First-principles data

| Formula | Case | Functional | Remark | log10 of the reactive sticking probability at 300 °C, assuming no blocking by the layer |
|---|---|---|---|---|
| elementary step MoO2F2* → MoOF2* + O* on CO-covered Mo(110) with 10.7 preadsorbed CO per nm² | 1.12 nm² cell | harmonic transition-state theory on rev-vdW-DF2 | this method missed its lab check on clean surfaces' barriers; the layer rearranges into a higher form than its reference, and a lower one may exist; any barrier to entering the layer is left out; may be too fast, as any rise to the separated fragments isn't counted | 0.0 |
| reaction SiH2Cl2* → SiH2Cl* + Cl* on Si-terminated CoSi2(111) precovered with 3.4 (EtCp) per nm² | 1.49 nm² cell | harmonic transition-state theory on RPBE//rev-vdW-DF2 | the layer has a lower arrangement that the search missed; only an estimate, as no saddle converged | -28.1 |
| the reaction Ir(cod)(Cp)* → Ir(Cp)* + cod* on Ir(211) precovered with 5.5 H per nm² | 1.82 nm² cell, cod: 1,5-cyclooctadiene | harmonic transition-state theory on optB88-vdW//rev-vdW-DF2 | the same calculation in rev-vdW-DF2 missed its lab check on clean surfaces' barriers; the barrier may be far too high, as the path may not begin at the reactant's lowest pose; DFT didn't follow the whole path; may be too fast, as any rise to the separated fragments isn't counted | 0.0 |
| the reaction PtF6* → PtF5* + F* on Si-terminated PtSi(011) (axes b < a < c) precovered with 5.7 Cl per nm² | 1.58 nm² cell | harmonic transition-state theory on RPBE//rev-vdW-DF2 | the surface itself rearranges; the layer rearranges into a higher form than its reference, and a lower one may exist; any barrier to entering the layer is left out; no saddle, as the path falls straight to the products; may be too fast, as any rise to the separated fragments isn't counted; further bonds break past the saddle | 0.0 |
| reaction Ru(Me-amd)2(CO)2* → Ru(CH3NC(CH3)NCH2)(Me-amd)(CO)2* + H* on Ru(10-15) precovered with 5.9 O per nm² | 1.69 nm² cell, Me-amd: N,N'-dimethylacetamidinate | harmonic transition-state theory on RPBE//rev-vdW-DF2 | the layer rearranges into a higher form than its reference, and a lower one may exist; the search may have missed a lower arrangement of the layer; may be too fast, as any rise to the separated fragments isn't counted | -24.3 |
| elementary step AlCl3* → AlCl2* + Cl* on the Al termination of RuAl(100) at 13.0 nm⁻² F precoverage | 1.07 nm² cell | harmonic transition-state theory on RPBE//rev-vdW-DF2 | the barrier may be too high, as the path starts above the reactants' lowest state; the saddle has no imaginary mode on a rigid slab; the surface itself rearranges; the layer rearranges into a higher form than its reference, and a lower one may exist; any barrier to entering the layer is left out; may be too fast, as any rise to the separated fragments isn't counted | -9.1 |
| C2H2* dissociating into CHC* and H* on Ru/Si-terminated RuSi (CsCl type) (110) precovered with 9.3 SiCl per square nanometre | 0.97 nm² cell | harmonic transition-state theory on optB88-vdW//rev-vdW-DF2 | the same calculation in rev-vdW-DF2 missed its lab check on clean surfaces' barriers; the layer has a lower arrangement that the search missed; the surface itself rearranges; the layer rearranges into a lower form than its reference | -6.1 |
| reaction Rh(CH2CHCHCH2)(Cp)* → Rh(CH2CHCHCH2)* + (Cp)* on Rh(111) precovered with 5.7 NH per nm² | 1.57 nm² cell | harmonic transition-state theory on RPBE//rev-vdW-DF2 | may be too fast, as any rise to the separated fragments isn't counted | -19.7 |
| the reaction MoO2Br2* → MoOBr2* + O* on Si-terminated tetragonal MoSi2(112) precovered with 6.5 CH3 per nm² | 1.24 nm² cell | harmonic transition-state theory on r²SCAN+rVV10//rev-vdW-DF2 | the same calculation in rev-vdW-DF2 missed its lab check on clean surfaces' barriers; the layer has a lower arrangement that the search missed; the saddle has no imaginary mode on a rigid slab; the surface itself rearranges; the layer rearranges into a higher form than its reference, and a lower one may exist; may include a further rebuilding of the surface; may be too fast, as any rise to the separated fragments isn't counted | 0.0 |
| H2(ads) → 2 H(ads) on Si-terminated tetragonal WSi2(112), Cl precoverage 8.0 nm⁻² | 1.24 nm² cell | harmonic transition-state theory on RPBE//rev-vdW-DF2 | the layer has a lower arrangement that the search missed; the surface itself rearranges; may include a further rebuilding of the surface; the saddle is mainly another motion than the bond's breaking | -10.5 |
| the reaction TiCpCl3* → TiCpCl2* + Cl* on Al-terminated Al3Ti(110) precovered with 7.1 CH3 per nm² | 1.4 nm² cell | harmonic transition-state theory on optB88-vdW//rev-vdW-DF2 | the same calculation in rev-vdW-DF2 missed its lab check on clean surfaces' barriers; the layer has a lower arrangement that the search missed; the saddle has no imaginary mode on a rigid slab; the program warned about an electronic state; the search may have missed a lower arrangement of the layer; the layer is metastable; may be too fast, as any rise to the separated fragments isn't counted | -7.9 |
| Si3H8* → SiH3SiH2* + SiH3* step on Si-terminated Mo3Si(110) already holding 3.7 N(CH3)2* per nm² | 1.35 nm² cell | harmonic transition-state theory on rev-vdW-DF2 | this method missed its lab check on clean surfaces' barriers; the layer rearranges into a higher form than its reference, and a lower one may exist; the search may have missed a lower arrangement of the layer | 0.0 |
| Si3H8* dissociation to SiH3SiH2SiH2* + H* on the Co/Si termination of CoSi(100), Cp-precovered at 1.9 nm⁻² | 1.56 nm² cell | harmonic transition-state theory on r²SCAN+rVV10//rev-vdW-DF2 | the same calculation in rev-vdW-DF2 missed its lab check on clean surfaces' barriers; the slab's lower magnetic state isn't used | 0.0 |
| elementary step Ta(CH3)3Cl2* → Ta(CH2)(CH3)2Cl2* + H* on the Si termination of TaSi2(10-12) at 6.5 nm⁻² I precoverage | 1.53 nm² cell | harmonic transition-state theory on rev-vdW-DF2 | this method missed its lab check on clean surfaces' barriers; the surface itself rearranges; the layer rearranges into a higher form than its reference, and a lower one may exist; the search may have missed a lower arrangement of the layer; may be too fast, as any rise to the separated fragments isn't counted | -21.3 |
| reaction Ti(C6H6)2* → Ti(cyclo[CCHCHCHCHCH])(C6H6)* + H* on Si-terminated C54-TiSi2(111) precovered with 13.2 H per nm² | 1.82 nm² cell | harmonic transition-state theory on RPBE//rev-vdW-DF2 | the layer has a lower arrangement that the search missed; the surface itself rearranges; counts from the reactant's rearranged layer; the search may have missed a lower arrangement of the layer; may include a further rebuilding of the surface; any barrier to entering the layer is left out; may be too fast, as any rise to the separated fragments isn't counted | -17.8 |